Calculated properties

r2SCAN+rVV10 predicts that BaAg2GeSe3S (space group Cm, monoclinic) has an enthalpy of formation of -0.86 eV/atom. r²SCAN gives Ag2AsHSe4 (space group P1, triclinic) an enthalpy of formation of -0.06 eV/atom. r²SCAN predicts that dicobalt silicide (space group Pbcm, orthorhombic) has an enthalpy of formation of -0.25 eV/atom. Measurements on Co2Si (Pnma) find a formation enthalpy of -27.6 kcal/mol (298 K, listed as formation energy). r2SCAN+rVV10 predicts that C36H30Cl6Te3 (space group R-3, rhombohedral) has an enthalpy of formation of -0.04 eV/atom. r²SCAN predicts that Ta2VMn (space group P4/mmm, tetragonal) has an enthalpy of formation of -0.06 eV/atom. r2SCAN+rVV10 gives LiUBr2Cl4 (space group C2, monoclinic) an enthalpy of formation of -1.86 eV/atom. r²SCAN predicts that Y2MgAg2 (space group P4/mbm, tetragonal) has an enthalpy of formation of -0.28 eV/atom. r²SCAN gives HfNiIrPt (space group Pmmm) an enthalpy of formation of -0.85 eV/atom. r²SCAN predicts that Pd7AuSe2 (space group I4/mmm, tetragonal) has an enthalpy of formation of -0.13 eV/atom. r²SCAN gives BaMg6In6 (space group Immm, orthorhombic) an enthalpy of formation of -0.24 eV/atom. r²SCAN gives CeIrH4 (space group C2/c, monoclinic) an enthalpy of formation of -0.60 eV/atom. r2SCAN+rVV10 gives SnN2I2 (space group C2/m, monoclinic) an enthalpy of formation of -0.32 eV/atom.